DFT results

With vdW-DF-cx+U, we obtain for cubic LaPdSb (space group F-43m, cubic) a lowest optical phonon at the zone centre (negative if imaginary) of 115.1 cm⁻¹.
Calculations on Al2Ga2P2BiSb (space group Pmm2) with r²SCAN yield a lowest optical phonon at the zone centre (negative if imaginary) of 52.54 cm⁻¹.
With SevenNet-0 (machine-learned potential), we obtain for L12 ZnPt3 a lowest optical phonon at the zone centre (negative if imaginary) of 83.92 cm⁻¹.
Calculations on rhombohedral GaAlP2 (space group R-3m, rhombohedral) with GFN1-xTB (tight binding) yield a lowest optical phonon at the zone centre (negative if imaginary) of 51.03 cm⁻¹.